With ωB97M-V/SMD//B3LYP-D4, we obtain for the wet-etch step in which H₃PO₄ in water breaks the In-O bond of the In₂O₃ cluster model In(OH)₂(H₂O)-OIn(OH)₂(H₂O) (3 further explicit waters, etchant at 1 mol/L, an alternative to the lowest path found, a path on which the metal first binds the new group) (remark: this method missed its lab check; the metal has fewer neighbors than in many solids, so may react far more easily than its film; the metal may hold too few waters; ωB97M-V's barriers on metals are below measured ones; forms with a further bridge, which can be much lower, were left out) a maximum Gibbs energy rise from the reactants or any minimum to a later transition state at 25 °C of 39.0 kJ/mol.
With transition-state theory on rev-vdW-DF2//r²SCAN+rVV10 (no better than guessing on published processes), we obtain for the initial uptake of tetrakis(dimethylamido)hafnium after the inhibitor 1,3-dimethylimidazol-2-ylidene (100 Pa; a full layer wherever it stays) on bare W(110) versus amorphous Si3N4 with 4.3 NH2 and 4.3 NH per nm² (precursor at 10 Pa) (remark: this method missed its lab check on sticking probabilities; first steps on ideal surfaces, not a film's selectivity; one patch of a glass that a learned potential made; the slab has a lower form; this approach missed its lab check on selectivity; uptake on W(110) is rough) a log10 of the ratio of the uptake rate on W(110) to that on Si₃N₄ at 150 °C of -19.1, a log10 of the ratio of the uptake rate on W(110) to that on Si₃N₄ at 250 °C of -15.5 and a log10 of the ratio of the uptake rate on W(110) to that on Si₃N₄ at 350 °C of -13.0.
With BEEF-vdW on rescaled rev-vdW-DF2 geometries, we obtain for atomic C on the Al-terminated θ-CuAl2(001) surface (1.4 C atoms/nm², most stable site) (remark: the same calculation in rev-vdW-DF2 missed its lab check on pure metals) a reaction energy ΔE for CH₄(g) + * → C* + 2 H₂(g) (negative if exothermic) of 2.11 eV.
Calculations on a nearest-neighbor Oᵢ–C_Al pair in corundum (Al₂O₃) (charge -1, C1 symmetry, atom: the defect's O, with 1 C as neighbours) with DFT (r2SCAN) yield a largest eigenvalue of the on-site force-constant matrix (all other atoms held fixed) of 108.1 eV/Å², a second-largest eigenvalue of the single-atom Hessian (all other atoms frozen) of 17.5 eV/Å² and an on-site force constant along the softest direction (all other atoms fixed) of 10.6 eV/Å².
With ωB97M-V//ωB97X-D3(BJ), we obtain for gaseous TeF2 (name: tellurium difluoride) an adiabatic EA of 2.27 eV.
Calculations on an Ir_Ge center in alpha-Ge (net spin 0 μB at charge +1 and 1 μB at charge 0) with r²SCAN + one-dimensional multiphonon theory with HSE06 coupling (remark: from an extrapolated curve; other routes probably dominate; such values missed their lab check badly, and real capture can be far faster) yield a direct NMP electron capture cross section, 300 K, charge state +1 of 5.8e-23 cm².
With RPBE on r²SCAN geometries, we obtain for the (111) intrinsic stacking fault in a random fcc Au₀.₉₁₇In₀.₀₈₃ alloy (without segregation) (remark: the same calculation in r2SCAN missed its lab check) a stacking-fault energy γ_SF of -3.3 mJ/m².
Calculations on rutile TiO2 with 2 Al for Ti and 1 O vacancy in 8 formula units (lowest arrangement found, (001) film at -1% biaxial strain, space group Cm, the ideal rutile cell's axes a ≤ b, single domain at 0 K and fixed strain) with DFT (LDA) (remark: the same calculation in r2SCAN+rVV10 missed its lab check; undoped rutile TiO2 comes out much too soft) yield a lowest principal static k-value of 27.5, a second-largest eigenvalue of the total (electronic + ionic) dielectric tensor of 38.4 and a max. principal static k-value of 64.9.
Calculations on an As_O center in monoclinic HfO₂ (space group P2₁/c) (on the O site with 4 Hf neighbours at a mean 2.20 Å, net spin 0 μB at charge +3 and 1 μB at charge +2, in a metastable form at charge +2) with DFT (r2SCAN) (remark: it has rearranged away from the named sites; one charge is never the lowest (negative U); the host also self-traps holes; from an extrapolated curve; such barriers missed their lab check, and real ones can be far lower) yield a Marcus barrier for hole capture in charge state +2 of 0.24 eV.
Calculations on the reaction [C6H6N]* + Ru(tmm)(CO)3 → [C6H6N]Ru(tmm)(CO)2* + CO (Ru(tmm)(CO)3 = tricarbonyl(trimethylenemethane)ruthenium) at a full inhibitor layer of aniline (bound by aniline → C6H6N* + H*; 1.4 per nm²), less one molecule per cell, on dried amorphous SiO2, with strained, exposed Si and 1.4 free OH per nm² (1.45 nm² cell) with r²SCAN+rVV10 (remark: not checked against measurements; one patch of a glass that a learned potential made; the separated products may be too high; the slab has a lower form) yield a reaction energy from the separated reactants to the separated products of 1.49 eV.
With optB88-vdW//r²SCAN+rVV10, we obtain for HfCl4 adsorbed on a full inhibitor layer of acetic acid (bound by AcOH + OH* → C2H3O2* + H2O; 4.1 per nm²), less one molecule per cell, on a-TiO₂ with a surface OH coverage of 4.1 per nm² (1.46 nm² cell) (remark: not checked against measurements; one patch of a glass that a learned potential made) a molecular adsorption energy (negative if bound) of -1.19 eV.
With ωB97M-V/C-PCM//B3LYP-D4, we obtain for Si–N bond cleavage by aqueous H₂F₃⁻ in the silicon nitride cluster model Si(NH₂)₂(OH)-NHSiH₃ (3 further explicit waters, etchant at 1 mol/L, associative path) (remark: this method missed its lab check; the change with temperature is unreliable; probably overstates the barrier, as another protonated group would leave first; ωB97M-V's Si-N barriers are far below those from measured etch rates) a base-10 logarithm of the per-bond Eyring rate in s⁻¹ at 80 °C and an etchant concentration of 1 mol L⁻¹ of 4.9.
Calculations on a Ga atom (bonded to 4 O; 3.21 Å from the defect) at an O vacancy holding one H (charge -1; as H on metal; the missing O was bonded to 2 In and 2 Zn; nearest metals Zn at 2.0 Å, In at 2.3 Å, In at 2.4 Å, Ga at 2.5 Å and Zn at 2.6 Å) in a-InGaZnO (In:Ga:Zn = 3:1:1) with DFT (r2SCAN) (remark: such values missed their lab check; a learned potential made the glass; it may ionize in a larger cell; metals trap two of the electrons, and in HSE06 such forms are almost never as stable as charge +1) yield a C_Q(⁷¹Ga) of 13.4 MHz and an EFG asymmetry parameter η of 0.18.
With ωB97M-V//ωB97X-D3(BJ), we obtain for the gas-phase dissociation i-C3F7CN → i-C3F7 + CN (parent molecule: heptafluoroisobutyronitrile) (remark: not checked against measurements) a dissociation energy at 0 K of 4.91 eV.
Calculations on gaseous ZnEt(OEt)⁺ (doublet, cation of: ethoxo(ethyl)zinc) with ωB97X-D3(BJ) yield a ZPE correction of 3.595 eV.
Calculations on the gas-phase reaction InH2(OEt) → InH2 + OEt with a collision-limit estimate on ωB97M(2)//PBE0-D3(BJ) (remark: not checked against measurements) yield a common logarithm of an upper bound on the high-pressure-limit rate constant in s⁻¹ at 200 °C of -18.5, a common logarithm of an upper bound on the high-pressure-limit rate constant in s⁻¹ at 300 °C of -12.1 and a common logarithm of an upper bound on the high-pressure-limit rate constant in s⁻¹ at 400 °C of -7.6.
Calculations on rupture of the Si–O bond of Si(OSiH₃)(OH)₂-OSiH₃ (a molecular model of SiO₂) on water attack assisted by 1,2-diaminoethane in aqueous medium (3 further explicit waters, etchant at 1 mol/L, associative path) with ωB97M-V/SMD//B3LYP-D4 (remark: this method missed its lab check) yield a contribution of the gas-phase electronic energy to Δ‡G at T = 25 °C of 45.5 kJ/mol, an implicit solvation term in ΔG‡ (25 °C) of -7.0 kJ/mol, a contribution of the zero-point energy change to the free energy of activation at 25 °C of 4.4 kJ/mol, a thermal enthalpy contribution to ΔG‡ at 25 °C of -5.9 kJ/mol and an entropic component of the activation free energy (−TΔS, 25 °C) of 16.0 kJ/mol.
Calculations on a near-interface N dangling bond back-bonded to two Al and one Ga for SiO₂ on polar Al₀.₂₅Ga₀.₇₅N faces (1.0 Å into the Al0.25Ga0.75N from interface 2, the N face, (000-1), of Al0.25Ga0.75N against SiO2) with TASK (remark: one site in one model; shallow levels aren't counted) yield a stable charge state q at E_F = E_V (Al₀.₂₅Ga₀.₇₅N) of 0.00 e and a most stable defect charge when the Fermi energy is at the bottom of the Al₀.₂₅Ga₀.₇₅N conduction band of -1 e.
Calculations on one impact of a neutral 5 eV H atom on MoS₂ (monolayer) (incident along the normal, aimed at a point 0.1 Å from the highest Mo atom, on a line that passes 1.77 Å from S at the top and 1.80 Å from S at the top, slab at 0 K) with r²SCAN molecular dynamics (remark: one trajectory, not a mean) yield a kinetic energy of the atoms remaining in or on the target in the last MD frame (86 fs) of 0.15 eV, a net potential energy gained by the end of the 86 fs simulation of 0.13 eV and an accumulated damping loss E_damp to the surrounding solid at the last time step (t = 86 fs) of 0.00 eV.
Calculations on gaseous Sc(vinyl)Cl2 (name: dichloro(vinyl)scandium) with ωB97M-V without VV10//ωB97X-D3(BJ) (remark: not checked against measurements) yield an electronic contribution to the mean static polarizability of 12.6 Å³.
With B2GP-PLYP-D3(BJ)//ωB97X-D3(BJ), we obtain for the gas-phase dissociation Nb(vinyl)Cl4 → NbCl4 + C2H3 (remark: not checked against measurements) a dissociation energy at 0 K of 2.17 eV.
Calculations on antipolar o-Hf₀.₅Zr₀.₅O₂ (Pbca) with Ti substituted at 6.25% of the cation sites (clamped to the polar phase's (111) plane at +3% biaxial strain, in its own lowest orientation, one quasi-random Hf15Zr15Ti2O64 cell) with r²SCAN+rVV10 (remark: not checked against measurements) yield a shortest axis of the pseudocubic unit cell of 5.067 angstrom, a second-longest pseudocubic lattice parameter of 5.110 angstrom and a longest edge of the pseudocubic cell of 5.294 angstrom.
Calculations on a 4-atom Ti cluster on Mo(110) (lowest form found, unreacted with the surface) with RPBE (remark: the same calculation in r2SCAN+rVV10 missed its lab check) yield a per-atom dissociation energy of the supported cluster into isolated adatoms of 0.34 eV, a detachment energy of one atom to an isolated adatom of 0.62 eV, a formation energy per atom relative to the bulk metal of -0.21 eV, an E_b = (E_slab + n E_atom − E_cluster/slab)/n of 5.02 eV and a fragmentation energy, N → 2 + 2 atoms, both fragments adsorbed of 0.81 eV.
Calculations on an O atom (bonded to 1 In, 1 Ga and 1 Zn; 2.84 Å from the defect) at interstitial H (charge -1; as H on metal; nearest metals Zn at 1.7 Å, Zn at 1.9 Å, In at 2.2 Å, Ga at 2.7 Å and Ga at 3.1 Å) in a-InGaZnO₄ model prepared by cooling at 3 K/ps with DFT (r2SCAN) (remark: not checked against measurements; a learned potential made the glass; usually not the lowest form at this charge; includes a lasting rearrangement of the glass; without the cell's charged background, about 0.2 eV higher per unit of positive charge; with the core hole its sign may differ) yield an O 1s binding energy shift in the initial-state approximation, relative to the O mean in the pristine film of -0.13 eV and a ΔE_B(O 1s, initial state) with respect to the same site in the defect-free cell of 0.01 eV.
With CCSD(T)//ωB97X-D3(BJ), we obtain for the gas-phase dissociation In(NMe3) → In + NMe3 (remark: not checked against measurements) a dissociation energy at 0 K of 0.39 eV.
Calculations on the aqueous conversion of [Sc(NH3)(H2O)7]³⁺ (square antiprismatic, singlet) to [Sc(NH3)(H2O)5]³⁺ (octahedral, singlet) (balanced by liquid water) with r²SCAN-D4/SMD//B3LYP-D4 with no outer waters (remark: not checked against measurements) yield a standard Gibbs energy difference (products − reactants) at 25 °C of -0.2 kJ/mol.
Calculations on non-crystalline CoAl (melt-quenched, begun with parallel moments) with DFT (PBEsol) (remark: a learned potential made the glass) yield an electronic density of states at the Fermi energy of 0.86 states/(eV atom) and an energy above the Pm-3m crystal of 0.353 eV/atom.
Calculations on the gas-phase ion-pair formation e⁻ + GaH3(OMe2) → GaH3⁻ + Me2O⁺ + e⁻ with PBE0-D3(BJ)//ωB97X-D3(BJ) (remark: not checked against measurements) yield a thermodynamic energy threshold E_thr at 0 K of 9.83 eV.
With r²SCAN+rVV10 on rescaled r²SCAN geometries, we obtain for O at a vacancy trap on the Al sublattice of NbAl₃ (space group I4/mmm) (the lowest of the inequivalent Al sites, O next to 4 Al and 1 Nb, including the vacancy's formation, O taken from O2 gas, removed Al referred to the pure element) (remark: not checked against measurements) an energy of solution ΔE_sol (ZPE not included) of 0.22 eV and a ZPE-corrected solution energy (ZPE from r2SCAN) of 0.24 eV.
With r²SCAN+rVV10, we obtain for the reaction HF(g) → HF(surface, split or whole) on GaN(0001), with OH on three in four of the top Ga atoms and H2O on the rest, after adsorbing 3.8 HF per nm² (1.05 nm² cell) (remark: not checked against measurements; a rebuilt layer, which a real surface needn't reach; the polar slab has an unscreened field; the starting surface has a lower form) an avg. reaction energy, zero to current coverage of -1.09 eV and a mean energy change of the reaction on going from 1.9 nm⁻² to this coverage of -0.99 eV.
With RPBE at r²SCAN's lattice, we obtain for C on Si's site next to a vacancy of Si in diamond cubic Si (space group Fd-3m) (charge -2, C1 but nearly Cs symmetry, local vibrational mode: the 2nd highest of 2) (remark: the ground state's spin is unsure) a harmonic mode frequency ω (64-site supercell, Brillouin zone sampled at one point) of 739 cm⁻¹.
Calculations on the gas-phase dissociative electron attachment e⁻ + disilazane → SiH3NHSiH2 + H⁻ with PBE0-D3(BJ)//ωB97X-D3(BJ) (remark: not checked against measurements) yield a thermodynamic energy threshold E_thr at 0 K of 3.07 eV.